{"compound": "CaC2-type lanthanum carbide", "method": "WC", "electronic density of states near the Fermi level (within about 0.4 eV) [states/eV per atom]": 0.342}
{"compound": "TaNbN2", "space_group": "Pmm2, #25", "system": "substitutional C on the N site (C_N) (next to 4 Nb and 2 Ta), 6.25% C-doped", "method": "DFT (PBE)", "remark": "doubtful", "electronic density of states near the Fermi level (within about 0.4 eV) [states/eV per atom]": 0.170}
{"compound": "Ta5NbN6", "space_group": "P-62m, #189", "method": "DFT (LDA)", "electronic density of states near the Fermi level (within about 0.4 eV) [states/eV per atom]": 0.113}
{"compound": "Zr3Ti10Mo2N15", "space_group": "C2/m, #12", "system": "distant pair", "method": "r2SCAN+SOC", "electronic density of states near the Fermi level (within about 0.4 eV) [states/eV per atom]": 0.376}
{"compound": "IrNiSi2", "space_group": "Pmm2", "system": "neutral Ni-on-Si antisite (next to 2 Ir, 4 Ni and 6 Si), 32-atom cell", "method": "DFT (PBEsol)", "electronic density of states near the Fermi level (within about 0.4 eV) [states/eV per atom]": 0.389}
{"compound": "Nb3Al8", "space_group": "C2/m", "method": "DFT (LDA)", "electronic density of states near the Fermi level (within about 0.4 eV) [states/eV per atom]": 0.432}
{"compound": "WRe2O9", "space_group": "P4/mmm", "system": "N substituting for O (site 1 of 4), 11.1% N", "method": "RPBE", "remark": "doubtful", "electronic density of states near the Fermi level (within about 0.4 eV) [states/eV per atom]": 0.170}
{"compound": "Y3Pd4", "space_group": "R-3, #148", "method": "rev-vdW-DF2", "electronic density of states near the Fermi level (within about 0.4 eV) [states/eV per atom]": 0.526}